First-principles data

formula	symmetry	system	theory	D(E) averaged from about 0.4 eV below to about 0.4 eV above EF [states/eV per atom]	E_strained − E_unstrained [meV atom⁻¹]	half-trace of the in-plane stress tensor (compression negative) [GPa]
NbW2ReS8	Pmm2	-1.6% biaxial strain in the (010) plane	r²SCAN+D3(BJ)	0.351	8.374	-4.370